First-principles data

* GeCSi6 [Cm, No. 8]: SCAN (remark: doubtful: it includes the strain energy of another functional's geometry) formation energy referenced to the C2/m phases of GeSi3 and CSi3 -7.640 meV/atom